DFT results

* triclinic GaBa2O3 (P-1, no. 2): DFT (r2SCAN) theoretical lowest direct bandgap 0.46 eV
* monoclinic Zr4Y2O11 (Cc, no. 9): hybrid DFT (HSE06) theoretical lowest direct bandgap 5.84 eV, theoretical Eg (with SOC) 5.79 eV